First-principles data

Task: estimate the r2SCAN meta-GGA result for Al₄Rh₂Ir in Cmmm, #65.
Answer: cell volume per atom 14.7 A^3/atom